## MoO2Br2* → MoO2Br* + Br* on Mo(321) precovered with 10.8 H/nm², in-plane cell area 1.11 nm²
harmonic transition-state theory on r2SCAN+rVV10//rev-vdW-DF2 results
remark: the same calculation in rev-vdW-DF2 missed its lab check on clean surfaces' barriers; the layer rearranges into a higher form than its reference, and a lower one may exist; may be too fast, as any rise to the separated fragments isn't counted
log10 of the reactive sticking coefficient at 300 °C, neglecting site blocking by the layer: 0.0

## dissociation of adsorbed N2O to adsorbed N2 and O on Ir(111) with 3.1 preadsorbed acetylacetonate ligands per nm², 1.61 nm² cell, acac: acetylacetonate
harmonic transition-state theory on rev-vdW-DF2 results
remark: this method missed its lab check on clean surfaces' barriers; the layer has a lower arrangement that the search missed; the search may have missed a lower arrangement of the layer
log10 of the reactive sticking coefficient at 300 °C, neglecting site blocking by the layer: 0.0

## Si2H6* → 2 SiH3* on acac-precovered Ru(0001) (2.5 acac/nm²), 1.59 nm² cell, acac: acetylacetonate
harmonic transition-state theory on rev-vdW-DF2 results
remark: this method missed its lab check on clean surfaces' barriers; any barrier to entering the layer is left out
log10 of the reactive sticking coefficient at 300 °C, neglecting site blocking by the layer: 0.0

## the reaction Rh(acac)(cod)* → Rh(cyclo[CH2CH2CHCHCH2CHCHCH])(acac)* + H* on Rh(111) precovered with 5.7 CO per nm², 1.57 nm² cell, acac: acetylacetonate, cod: 1,5-cyclooctadiene
harmonic transition-state theory on RPBE//rev-vdW-DF2 results
remark: any barrier to entering the layer is left out; may be too fast, as any rise to the separated fragments isn't counted
log10 of the reactive sticking coefficient at 300 °C, neglecting site blocking by the layer: -27.1